Ba₂ZnAsN [P2₁/m] / DD-RSH-CAM with spin-orbit coupling / computed band gap: 1.51 eV
Pb₂PdCl₆ [C2/m] / an optimally tuned hybrid with spin-orbit coupling / computed band gap: 3.54 eV
PaPt₃Ge [I4mm] / DFT (r2SCAN) / computed band gap: 0.00 eV
Ag₉GaTeS₅ [P2₁3] / hybrid DFT (HSE06) / computed band gap: 1.05 eV